{"compound": "TiO", "space_group": "P-62m", "method": "GGA-PBE", "average DOS within approximately ±0.4 eV of the Fermi level [states/eV per atom]": 0.202}
{"compound": "intermetallic Ta2W3Mo2", "space_group": "No. 42", "method": "r²SCAN", "average DOS within approximately ±0.4 eV of the Fermi level [states/eV per atom]": 0.488}
{"compound": "Co3NiGeSi3", "space_group": "R3", "system": "Ga substituting for Ge, 1 in 4", "method": "optB86b-vdW", "average DOS within approximately ±0.4 eV of the Fermi level [states/eV per atom]": 0.326}
{"compound": "beta-Sn", "space_group": "No. 141", "method": "LAK", "average DOS within approximately ±0.4 eV of the Fermi level [states/eV per atom]": 0.445}
{"compound": "intermetallic NbMo2", "space_group": "No. 69", "system": "substitutional Ta on the Nb site (Ta(Nb)), 25% Ta substitution", "method": "GGA-PBEsol", "average DOS within approximately ±0.4 eV of the Fermi level [states/eV per atom]": 0.613}
{"compound": "Si3CGe2", "space_group": "I-4m2", "system": "neutral Ge-on-Si antisite (next to 2 C), 30-atom cell", "method": "LDA", "average DOS within approximately ±0.4 eV of the Fermi level [states/eV per atom]": 0.134}
{"compound": "Ti3CN2", "space_group": "No. 164", "system": "substitutional B on the N site (B(N)), 25% B substitution", "method": "revPBE", "average DOS within approximately ±0.4 eV of the Fermi level [states/eV per atom]": 0.362}
{"compound": "Si7C", "space_group": "No. 215", "method": "PBE+D3", "average DOS within approximately ±0.4 eV of the Fermi level [states/eV per atom]": 0.086}
{"compound": "intermetallic NiAl", "space_group": "No. 166", "method": "GGA-PBE", "average DOS within approximately ±0.4 eV of the Fermi level [states/eV per atom]": 0.513}
{"compound": "ordered TiSi0.5Ge0.5", "space_group": "No. 47", "system": "-1.2% biaxial strain in the (100) plane, indexed on the ordered cell", "method": "LDA", "average DOS within approximately ±0.4 eV of the Fermi level [states/eV per atom]": 0.655}
{"compound": "ordered W0.5Mo0.5N", "space_group": "No. 156", "system": "neutral interstitial C atom (C(i)), calculated in a cell of 36 atoms", "method": "rev-vdW-DF2", "average DOS within approximately ±0.4 eV of the Fermi level [states/eV per atom]": 0.495}
{"compound": "Ti4Al2CN", "space_group": "No. 164", "system": "substitutional Sn on the Al site (Sn(Al)), 1 in every 8 substituted", "method": "GGA-PBEsol", "average DOS within approximately ±0.4 eV of the Fermi level [states/eV per atom]": 0.424}